Simulation summary

## hexagonal MnTe (10-10), 14.6 Å thick
LDA results
remark: not the ground state
density of states within about 0.2 eV of the Fermi energy: 0.747 states/eV per atom
spin polarisation of the electronic states near the Fermi level: -5.45 %
maximum spin magnetic moment on a single atom: 4.110 μ_B

## Ti₂PbBaO₆ in Pmm2
PBE results
lattice parameter a: 3.908 Å
lattice parameter b: 7.807 Å
lattice parameter c: 4.545 Å
density: 6.421 g cm⁻³
nearest-neighbor distance averaged over all atoms: 2.026 Å
Ba–neighbour distance averaged over the 8 closest atoms: 2.779 Å

## Y₂O₃ in R-3c
PBEsol results
average high-frequency dielectric constant: 4.221
direction-averaged n(0): 2.054
linear birefringence (e-ray index minus o-ray index): -0.058
observed: Y2O3 (Ia-3): electronic permittivity 3.7 (square of refractive index); Y2O3 (cubic, Ia-3): refractive index 1.859 (ceramic, at 4000 nm)

## Ti₂PBr in P-6m2
SevenNet-l3i5 (machine-learned potential) results
volume per atom: 17 Å³ per atom

## LuYCl₆ in C2, 2D sheet, 2-layer-thick film
HSE06@PBE results
E_vac − E_CBM: 2.8 eV

## MoWN₂ (11-20) in P6₃/mmc, 4.2 Å thick
PBE results
workfunction: 3.8 eV

## orthorhombic NaO₄Cl (001) in Cmcm, 7.1 Å thick
PBEsol results
ionization potential: 7.6 eV

## ZrTiHf₂S₈ in P2/m
LDA results
volume per atom: 20 Å³ per atom

## TiSi2O6 in C222, N substituting for O (next to 2 Si), 4.17% N
HSE06 results
remark: doubtful
computed widest band gap in the vicinity of the Fermi level: 2.594 eV

## MnP-type NiGe (100), 10.6 Å thick
PW91 results
workfunction: 4.7 eV

## ZnTe (110), 10.9 Å thick
HSE06@PBE results
computed electronic band gap: 2.4 eV
observed: bulk ZnTe (cubic, F-43m): band gap 2.26 eV (300 K)

## Ga₄TeSe₃ in P2/m, 2D sheet, number of layers: 1
PBE+D3(BJ) results
cleavage energy: 0.3 J/m²

## AuHf₂ (001) in I4/mmm, 5.8 Å thick
r2SCAN results
remark: doubtful: it includes the strain energy of another functional's geometry
surface energy: 3.0 J/m²

## RhPt in R-3m
optB88-vdW results
density of states within about 0.4 eV of the Fermi energy: 1.557 states/eV per atom

## InTi₂C in P6₃/mmc
PBEsol results
lattice parameter a: 3.107 Å
lattice parameter c: 14.02 Å
density: 6.305 g cm⁻³
nearest-neighbor distance averaged over all atoms: 2.329 Å
minimum atomic pair distance r_min: 2.106 Å
observed: a = 3.13, c = 14.06 Å (MAX phase), density 6.19 g/cm³ (X-ray diffraction)

## BaClBr in P4/nmm
HSE06@PBE results
computed widest band gap in the vicinity of the Fermi level: 5.557 eV
computed E_gap (HOMO-LUMO): 5.557 eV